Simulation summary

HSE06 on r2SCAN geometries predicts that an O atom (bonded to 2 In, 1 Ga and 1 Zn; to 2 In and 1 Ga without the defect; 3.56 Å from the defect) at an O vacancy (charge 0; the missing O was bonded to 1 In, 1 Ga and 2 Zn; nearest metals Zn at 1.6 Å, Zn at 1.7 Å, In at 2.1 Å, Ga at 2.9 Å and Ga at 3.7 Å) in amorphous indium gallium zinc oxide with an atomic ratio of In:Ga:Zn = 1:1:2 (remark: such values missed their lab check; a learned potential made the glass; includes a lasting rearrangement of the glass) has a quadrupole coupling C_Q of ¹⁷O of 4.33 MHz. HSE06 on r2SCAN geometries gives an O atom (bonded to 1 In and 2 Ga; 3.07 Å from the defect) (the higher in coupling of 2 such) at an O vacancy (charge 0; the missing O was bonded to 1 Ga and 2 Zn; nearest metals Ga at 1.4 Å, Zn at 1.8 Å, Ga at 2.9 Å, Zn at 3.1 Å and Ga at 3.8 Å) in InGaZnO4 in a low-density amorphous state at 5.53 g/cm³ (remark: such values missed their lab check; a learned potential made the glass) a quadrupole coupling C_Q of ¹⁷O of 6.01 MHz.